Computed values

RuSiTa (space group Cmcm, no. 63)
functional: MACE-MPA-0 (machine-learned potential)
lowest optical phonon at the zone centre (negative if imaginary): 83.20 cm⁻¹

Si3GeSn2 (space group I-4m2)
functional: DFT-PBEsol
lowest optical phonon at the zone centre (negative if imaginary): 61.03 cm⁻¹

AsFLaRh (space group P4/nmm, no. 129)
functional: DFT-PBEsol
lowest optical phonon at the zone centre (negative if imaginary): 86.92 cm⁻¹

α′-Ag₃In
functional: PET-MAD-S 1.6 (machine-learned potential)
lowest optical phonon at the zone centre (negative if imaginary): 92.58 cm⁻¹